Calculated properties

[GGA-PBEsol] layered hexagonal ZnO doped with 8.33 cat% Be, held flat, film constrained in plane to the (0001) net of the wurtzite phase, equibiaxial strain -3%, alloy modeled by one Zn44Be4O48 SQS (remark: not checked against measurements): unit-cell dimension a = 3.086 Å, cell parameter c = 5.742 Å
[HSE06] wurtzite ZnO in P63mc, Ag on Zn's site next to a vacancy of Zn, charge 0, spin 1/2, about Cs symmetry, nucleus: Ag with 4 O at 1.89 to 2.29 Å, part of the defect, 4.58 Å from the atom with the most spin (remark: transition-metal guests' couplings missed their lab check): a_iso(¹⁰⁷Ag) = -0.26 MHz, axial component b of the ¹⁰⁷Ag hyperfine tensor (A_∥ = A_iso + 2b) = -0.05 MHz
[r2SCAN+rVV10//rev-vdW-DF2] *CH3CCH → *CH3CC + *H on Ni2Al3(10-11) (Al-terminated) (remark: the same calculation in rev-vdW-DF2 missed its lab check): E_TS − E_IS, with the adsorbed reactant as initial state = 1.45 eV, transition-state energy relative to the gas-phase reactant = -1.35 eV
[ωB97M-V//ωB97X-D3(BJ)] gaseous CoCp(thf)⁺, quartet, cation of: (cyclopentadienyl)(tetrahydrofuran)cobalt (remark: the doublet is spin-contaminated, so the true gap may differ much): ΔE_el(quartet → doublet) = 0.57 eV
[PBE0-D3(BJ)/SMD//B3LYP-D4] B-O bond cleavage in B(OH)2-OSi(OH)3 (a borosilicate glass cluster model) by F⁻ in aqueous solution, no additional explicit waters, 1 M etchant, associative pathway (remark: this method missed its lab check; with so few waters the barrier may be far off): overall free-energy barrier ΔG‡ (25 °C, largest climb from the reactants or any earlier minimum) = 85.1 kJ mol⁻¹, per-bond log10 TST rate (rate in s⁻¹) for 1 M etchant at T = 25 °C = -2.1
[r2SCAN+rVV10] P42/nmc-phase ZrO2 whose cation sites are 12.5% Al and whose O sites are 3.12% vacant, the vacancies compensating the dopant, epitaxial constraint: polar phase (001), biaxial strain +2%, orientation of lowest energy for this phase, 1 SQS, Zr28Al4O62 (remark: the tetragonal cell is distorted, and is tetragonal only on average): volumetric mass density = 5.485 g/cm^3, effective polar phonon frequency ω_eff = 272 cm^-1
[HSE06-D3(BJ)//r2SCAN+rVV10] fluorinated monoclinic HfO2(-111), with 18.3 F per nm², reaction Hf(en)* + 4 F* → Hf vacancy + HfF4(en)(g) (en = ethylenediamine) at a top Hf atom (originally bonded to 6 F; already out on the surface, 6.3 Å from its lattice site), in a rebuilt form of the surface, 1.31 nm² cell (remark: not checked against measurements; includes a rearrangement of the surface; the surface has many rebuilt forms, and lower ones may exist; the surface is metastable, as it has a lower form): ΔE_des of the etch product = 3.57 eV
[LAK on r2SCAN geometries] amorphous Ga-Zn oxide (Ga:Zn = 1:1), O atom (bonded to 2 Ga and 1 Zn; 2.67 Å from the defect) at interstitial H (charge +1; as a hydroxyl; nearest metals Ga at 2.4 Å, Ga at 2.5 Å, Zn at 2.8 Å, Zn at 2.8 Å and Ga at 3.0 Å) (remark: such values missed their lab check; a learned potential made the glass): NQCC C_Q for ¹⁷O = 4.76 MHz